Computed values

When TlSr2IO6 in R3 is calculated with r2SCAN+D3(BJ), the lowest optical phonon at the zone centre (negative if imaginary) is 63.28 cm⁻¹, the mean electronic relative permittivity is 3.838, the long-wavelength refractive index (mean over directions) is 1.959 and the birefringence (extraordinary less ordinary index) is -0.029.
We ran r²SCAN on PbHfGe2O8 in Cmm2 and found that its lowest optical phonon at the zone centre (negative if imaginary) is 92.98 cm⁻¹, its mean lattice thermal conductivity at 300 K is 10.29 W/(m K) and its mean lattice thermal conductivity at 300 K with a single isotope of each element is 10.38 W/(m K).